Calculations on a BeTl2SiTe4(100) slab [I-42m, No. 121] (film thickness 4.2 Å) with HSE06 yield a mean nearest-neighbour distance of 2.703 angstrom, a slab thickness d between the centres of the outermost atoms of 2.643 angstrom and a separation of the closest pair of atoms of 2.504 angstrom.

Calculations on the (010) surface of PdNi2Ge2 [Pm] (12.9 Å film) with r2SCAN yield a mean nearest-neighbour distance of 2.380 angstrom, a slab thickness d between the centres of the outermost atoms of 11.47 angstrom and a separation of the closest pair of atoms of 2.327 angstrom.

Calculations on an Ag5Cu2(101) slab [I4/mmm, No. 139] (film thickness 11.3 Å) with r2SCAN yield a mean nearest-neighbour distance of 2.663 angstrom, a slab thickness d between the centres of the outermost atoms of 10.92 angstrom and a separation of the closest pair of atoms of 2.403 angstrom.

Calculations on the (10-10) surface of Y2Pt4InGa [P-3m1] (7.7 Å film) with r2SCAN yield a mean nearest-neighbour distance of 2.660 angstrom, a slab thickness d between the centres of the outermost atoms of 6.245 angstrom and a separation of the closest pair of atoms of 2.515 angstrom.

With PBEsol, we obtain for a slab cut parallel to the (10-10) plane of FePt2 (thickness of about 13 Å, with substitution of the outermost Fe by Mn) a mean nearest-neighbour distance of 2.599 angstrom, a thickness between the outermost atoms of 10.88 angstrom and a d_NN between a substituted site and the rest of the film of 2.600 angstrom.

Calculations on a Cs2LiIrBr6(11-20) slab [P-3m1, No. 164] (film thickness 11.2 Å) with HSE06 yield a mean nearest-neighbour distance of 2.724 angstrom, a slab thickness d between the centres of the outermost atoms of 11.05 angstrom and a separation of the closest pair of atoms of 2.485 angstrom.

With PBEsol, we obtain for an Au2Ga5(001) slab [C2/c, No. 15] (film thickness 7.4 Å) a mean nearest-neighbour distance of 2.573 angstrom, a slab thickness d between the centres of the outermost atoms of 5.578 angstrom and a separation of the closest pair of atoms of 2.524 angstrom.

With HSE06, we obtain for a Cs2In2As2O(010) slab [C2/m, No. 12] (film thickness 10.8 Å) a mean nearest-neighbour distance of 2.533 angstrom, a slab thickness d between the centres of the outermost atoms of 9.061 angstrom and a separation of the closest pair of atoms of 2.011 angstrom.

Calculations on a RuCoSi2(100) slab [P21, No. 4] (film thickness 9.1 Å) with PBEsol yield a mean nearest-neighbour distance of 2.301 angstrom, a slab thickness d between the centres of the outermost atoms of 7.937 angstrom and a separation of the closest pair of atoms of 2.282 angstrom.

With PBEsol, we obtain for the (010) surface of PtSeTe [C2/m] (9.9 Å film) a mean nearest-neighbour distance of 2.497 angstrom, a slab thickness d between the centres of the outermost atoms of 7.770 angstrom and a separation of the closest pair of atoms of 2.412 angstrom.

Calculations on a Cd4S3Se(010) slab [C2/m, No. 12] (film thickness 3.9 Å) with r2SCAN yield a mean nearest-neighbour distance of 2.507 angstrom, a slab thickness d between the centres of the outermost atoms of 2.851 angstrom and a separation of the closest pair of atoms of 2.493 angstrom.

With r2SCAN, we obtain for the (010) surface of Mg2GaGe [P21/m] (7.9 Å film) a mean nearest-neighbour distance of 2.632 angstrom, a slab thickness d between the centres of the outermost atoms of 6.341 angstrom and a separation of the closest pair of atoms of 2.500 angstrom.